First-principles data

Pd7CuAs2 (space group I4/mmm), Si-for-As substitution (SiAs), 1 of 6 replaced by r2SCAN -> substitution energy E_sub -0.87 eV
Rb2PdI6(101) (space group I4/m), 12.7 Å thick by LAK -> electron affinity χ 5.12 eV
BaPbCu4O4 (space group I-4m2) by HSE06 (remark: doubtful: the cell and its end members may not have kept one structure) -> ΔE_mix vs. I41/amd BaCu2O2 and I41/amd PbCu2O2 -4.912 meV atom⁻¹
CdSiPAs(010) (space group Cc), 8.1 Å thick by HSE06 -> ionization energy 5.57 eV
Mg2Ag3In (space group P-3m1), (11-20) surface, 7.0 Å film by LDA -> electron work function 4.44 eV
Cu2In2SeS3 (space group C2) by PBEsol -> atomic volume 21.5 Å³/atom
V (space group Im-3m), Ti substituting for V, 1 in 32 by PBEsol -> substitution energy E_sub 0.29 eV
SrGaAlSe4 (space group P4/nbm) by r²SCAN+rVV10 -> atomic volume 26.5 Å³/atom
CaV2O5 (space group P2_1/m) by PBEsol -> highest spin moment of any atom 0.691 Bohr magnetons
K2TiO3 (space group Cmcm), Hf-for-Ti substitution (HfTi), 1 of 6 replaced by B3LYP (remark: doubtful: the cell isn't fully relaxed) -> calculated largest energy gap near the Fermi level 5.537 eV, calculated energy gap between occupied and unoccupied states 5.537 eV
1T-PtSe2 (space group P-3m1), Ga substituting for Pt, 1 in 9 by r²SCAN+D3(BJ) -> lattice constant a 3.725 angstrom, unit cell dimension c 5.247 angstrom, average nearest-neighbor distance at the 6-coordinate dopant site 2.557 angstrom, ΔV_atom/V_atom -0.079 %
YSc5AlN7 (space group Cm), P substituting for N (site 2 of 7), 1 in 14 by r2SCAN -> lattice constant a 14.38 angstrom, b 3.233 angstrom, unit cell dimension c 8.018 angstrom, average nearest-neighbor distance at the 6-coordinate dopant site 2.490 angstrom, ΔV_atom/V_atom 5.938 %
PtIn2 (space group Fm-3m), (311) surface, 7.7 Å film by r²SCAN+SOC -> N(E) within ~0.2 eV of E_F 0.497 states/eV per atom
Bi2In2Te3S3 (space group Pm) by rVV10 -> atomic volume 29.9 Å³/atom
LaYAsSb (space group R3m), neutral Y on the La site (YLa), supercell size: 28 atoms, reference: pure elements by HSE06 (remark: doubtful: it includes the strain energy of another functional's geometry) -> defect formation energy 0.25 eV
BaY2O2 (space group I4/mmm) by r2SCAN -> N(E) within ~0.2 eV of E_F 0.521 states/eV per atom
TaPt(110) (space group P4/mmm), 17.8 Å thick by r2SCAN -> N(E) within ~0.2 eV of E_F 0.632 states/eV per atom
Zr3AlC2 MAX phase (space group P6_3/mmc) by LDA -> N(E) within ~0.4 eV of E_F 0.337 states/eV per atom
Ni4AgIn (space group F-43m), neutral Ag-on-In antisite, 24-atom cell by SOGGA (remark: doubtful) -> net μ_spin per cell 1.449 Bohr magnetons
TiFeSi (space group Pnma), neutral Fe-on-Si antisite, 24-atom cell, from the pure elements by HSE06 (remark: doubtful: it includes the strain energy of another functional's geometry) -> defect formation energy 5.00 eV
PbClBr(110) (space group Pnma), 7.8 Å thick by r²SCAN+rVV10 -> specific surface energy 0.33 J/m^2
LiFeSi2O6 pyroxene(110) (space group C2/c), 12.6 Å thick by PBEsol (remark: not the ground state) -> ionization energy 6.40 eV
Si3CO8 (space group C2) by r2SCAN -> average electron effective mass 0.59 m_e
La3Pd8Cu (space group Cm), neutral missing Pd atom (VPd) (site 1 of 4), 36-atom host supercell by r²SCAN+SOC -> N(E) within ~0.4 eV of E_F 0.409 states/eV per atom
Ca2Au3InGa4 (space group P-4m2), neutral Ca on the Au site (CaAu) (5-fold site), 30-atom host supercell by r²SCAN+D3(BJ)-ATM -> N(E) within ~0.4 eV of E_F 0.373 states/eV per atom
TiV2C2 (space group R-3m) by r²SCAN+D3(BJ) -> N(E) within ~0.2 eV of E_F 0.322 states/eV per atom
TiRuRhZn(110) (space group P4mm), 6.5 Å thick by r²SCAN+SOC -> electron work function 4.69 eV
LiGeBiTe3(11-20) (space group P3m1), 4.3 Å thick by LDA -> ionization energy 4.82 eV
W3MoSe4Te4 (space group Pm), Br-for-Te substitution (BrTe) (site 3 of 4), 12.5% Br doping by r²SCAN+D3(BJ) -> N(E) within ~0.4 eV of E_F 0.255 states/eV per atom
Cd3S2Se (space group Pmn2_1), Zn-for-Cd substitution (ZnCd) (next to 4 S), 1 of 12 replaced by HSE06 -> calculated largest energy gap near the Fermi level 1.709 eV, calculated energy gap between occupied and unoccupied states 1.709 eV
Nb3Ir (space group Pm-3n), Li-for-Ir substitution (LiIr), 1 of 8 replaced by r2SCAN -> N(E) within ~0.4 eV of E_F 0.729 states/eV per atom
FeIr2Co4 (space group Amm2) by r2SCAN -> ΔE_f 0.00 eV atom⁻¹